DFT results

Formula, Symmetry, Method, Result, experimental value
Cs₂CdSn, Cmcm, r2SCAN+rVV10, volumetric mass density 4.59 g cm⁻³; ΔE vs. competing phases -59 meV atom⁻¹; E_coh per atom 1.90 eV/atom, -
Zn₂CoMn₉N₁₂, P3̄m1, DFT-r2SCAN, volumetric mass density 6.51 g cm⁻³; ΔE vs. competing phases 56 meV atom⁻¹; E_coh per atom 4.32 eV/atom; density of states at the Fermi level 0.20 per eV per atom, -
TaV2S6, P21/m, r2SCAN+rVV10, volumetric mass density 4.68 g cm⁻³; ΔE vs. competing phases 6 meV atom⁻¹; E_coh per atom 5.17 eV/atom; density of states at the Fermi level 0.28 per eV per atom, -
Ni₉MnTi₆O₂₄, R3, r2SCANh, volumetric mass density 5.34 g cm⁻³; ΔE vs. competing phases 22 meV atom⁻¹, -
KCdAs, Pbca, DFT-r2SCAN, volumetric mass density 4.22 g cm⁻³; ΔE vs. competing phases 79 meV atom⁻¹; E_coh per atom 2.08 eV/atom, -
tungstenite (tungsten disulphide), P6₃/mmc, rev-vdW-DF2, volumetric mass density 7.61 g cm⁻³; ΔE vs. competing phases -893 meV atom⁻¹, density = 7.5 g/cm³ (C7)
PbAs₂Te₄, P2₁/m, r2SCAN+rVV10, volumetric mass density 6.55 g cm⁻³; ΔE vs. competing phases 35 meV atom⁻¹; E_coh per atom 2.86 eV/atom, -
ZnSnSbP, Cc, r2SCAN+rVV10, volumetric mass density 5.31 g cm⁻³; ΔE vs. competing phases 24 meV atom⁻¹; E_coh per atom 3.02 eV/atom, -
PbCeTeO₆, P2₁2₁2₁, DFT-PBEsol, volumetric mass density 7.32 g cm⁻³; ΔE vs. competing phases 53 meV atom⁻¹, -
ZnMnS2, I-42d, DFT-r2SCAN, volumetric mass density 3.74 g cm⁻³; ΔE vs. competing phases 10 meV atom⁻¹; E_coh per atom 3.69 eV/atom, -
Li3OF, R-3c, DFT-r2SCAN, volumetric mass density 2.04 g cm⁻³; ΔE vs. competing phases 88 meV atom⁻¹; E_coh per atom 4.06 eV/atom, -
TlGaAl2As4, P-421m, r2SCAN+rVV10, volumetric mass density 5.33 g cm⁻³; ΔE vs. competing phases 90 meV atom⁻¹; E_coh per atom 3.47 eV/atom, -
BaAgScTe₃, Pnma, DFT-r2SCAN, volumetric mass density 5.91 g cm⁻³; ΔE vs. competing phases -15 meV atom⁻¹; E_coh per atom 3.99 eV/atom, -
V₂Os₇C, P6̄m2, DFT-r2SCAN, volumetric mass density 18.53 g cm⁻³; ΔE vs. competing phases 78 meV atom⁻¹; E_coh per atom 7.50 eV/atom; density of states at the Fermi level 0.61 per eV per atom, -
TlBiSe₂ (thallium bismuth selenide), Fd3̄m, r2SCAN+rVV10, volumetric mass density 8.12 g cm⁻³; ΔE vs. competing phases 11 meV atom⁻¹; E_coh per atom 3.07 eV/atom, -
BeTi₄O₉, C2/c, DFT-r2SCAN, volumetric mass density 4.04 g cm⁻³; ΔE vs. competing phases 59 meV atom⁻¹; E_coh per atom 6.64 eV/atom, -
Cd₂Si₃Se₇S, Cm, DFT-r2SCAN, volumetric mass density 3.92 g cm⁻³; ΔE vs. competing phases 31 meV atom⁻¹; E_coh per atom 3.43 eV/atom, -
AgBiTe2, R-3m, r2SCAN+rVV10, volumetric mass density 8.18 g cm⁻³; ΔE vs. competing phases 13 meV atom⁻¹; E_coh per atom 2.87 eV/atom, AgBiTe2 (phase not stated): density = 8.14 g/cm³ (X-ray density)
Cu₃TiTa₃O₁₁, R3̄c, r2SCAN+U, volumetric mass density 7.72 g cm⁻³, -
Ba4La2Zn, I4/mmm, DFT-r2SCAN, volumetric mass density 4.33 g cm⁻³; E_coh per atom 2.54 eV/atom; density of states at the Fermi level 0.61 per eV per atom, -
Al₁₀Si₂O₁₉, Pm, DFT-r2SCAN, volumetric mass density 3.02 g cm⁻³; ΔE vs. competing phases 75 meV atom⁻¹; E_coh per atom 6.38 eV/atom, "Al5SiO9.5 (alloy, mullite, Pbam): density = 3.11 g/cm³ (single crystal, 298 K)"
Sc₂WO₆, P4₂/mnm, DFT-r2SCAN, volumetric mass density 5.82 g cm⁻³; ΔE vs. competing phases 9 meV atom⁻¹; E_coh per atom 6.87 eV/atom, -
La2GaN3, C2/c, DFT-r2SCAN, volumetric mass density 6.92 g cm⁻³; ΔE vs. competing phases -26 meV atom⁻¹; E_coh per atom 5.43 eV/atom, "La2GaN3 (phase not stated): density = 6.97 g/cm³ (167 K, calculated from X-ray cell)"
Rb₂Ba₂ZrSb₂Te₂, C2/c, DFT-r2SCAN, volumetric mass density 4.03 g cm⁻³; ΔE vs. competing phases 146 meV atom⁻¹; E_coh per atom 3.50 eV/atom, -
Ba₉Cd₄Sb₈Te, Pmc2₁, r2SCAN+rVV10, volumetric mass density 5.66 g cm⁻³; ΔE vs. competing phases 23 meV atom⁻¹; E_coh per atom 3.43 eV/atom, -
Ag₃Cd₂In, P3̄m1, DFT-r2SCAN, volumetric mass density 9.63 g cm⁻³; ΔE vs. competing phases 22 meV atom⁻¹; E_coh per atom 2.23 eV/atom; density of states at the Fermi level 0.22 per eV per atom, -
Sc₂CO, R3̄m, DFT-r2SCAN, volumetric mass density 4.09 g cm⁻³; E_coh per atom 6.75 eV/atom; density of states at the Fermi level 0.022 per eV per atom, -
BeNH (beryllium imide), P4/nmm, r2SCAN+rVV10, volumetric mass density 1.88 g cm⁻³; ΔE vs. competing phases -8 meV atom⁻¹; E_coh per atom 4.58 eV/atom, -
Y₅N₃F₄, R3̄m, r2SCAN+D4, volumetric mass density 5.56 g cm⁻³; ΔE vs. competing phases 50 meV atom⁻¹; density of states at the Fermi level 0.18 per eV per atom, -
Y₄CdMo₃O₁₆, P2/c, DFT-r2SCAN, volumetric mass density 5.51 g cm⁻³; E_coh per atom 6.21 eV/atom, -
LiZr₄Rh₄Cu₃Sn₄, P4̄3m, r2SCAN+rVV10, volumetric mass density 9.08 g cm⁻³; ΔE vs. competing phases 46 meV atom⁻¹; E_coh per atom 5.34 eV/atom, -
Li₂BeGeS₄, Pc, DFT-r2SCAN, volumetric mass density 2.51 g cm⁻³; ΔE vs. competing phases -10 meV atom⁻¹; E_coh per atom 3.92 eV/atom, -